DFT results

Crystal  Symmetry  Method  Largest lasting moment of a d shell in the paramagnet [μB]  Largest instantaneous moment of a d shell [μB]
NbS₈Se₂Sn₄  #164  PBEsol+DMFT  0.327  1.700